Crystal	System	Method	Remark	Segregation energy from the Rh lattice interior, most stable bulk site as reference (negative = stable segregation) [eV]
Mg diffusion along the Σ11 (113)[1-10] symmetric tilt grain boundary in fcc Rh	-	PBEsol	the same calculation in r2SCAN missed its lab check	-0.23
interfacial diffusion of B at the Rh(111)/Ti(0001) coincidence interface	commensurate 16:13 supercell, rotated 13.9°, with Ti strained 1.6%/1.6%	RPBE	the same calculation in r2SCAN missed its lab check; an idealized interface; metastable, as the host can rebuild around the defect	-0.21
magnesium diffusion along the coincidence-site-lattice interface between rhodium (111) and titanium-terminated TiN(111)	16:13 heterointerface supercell, azimuthal angle 13.9°, misfit strain of -0.4% and -0.4% accommodated in TiN	r2SCAN	this method missed its lab check; an idealized interface; metastable, as the host can rebuild around the defect	-0.12
H diffusion along the coincidence interface of Rh(111) with two sheets of graphene	matched at 13:16 surface cells, rotated by 13.9°, graphene strained by -1.6% and -1.6%	r2SCAN+rVV10	the same calculation in r2SCAN missed its lab check; an idealized interface	-0.78
diffusion of Cl in the plane of the coincidence interface of Rh(111) with Si-terminated 3C-SiC(111)	4:3 heterointerface supercell, azimuthal angle 30°, misfit strain of 0.7% and 0.7% accommodated in SiC	r2SCAN	this method missed its lab check; an idealized interface	-1.19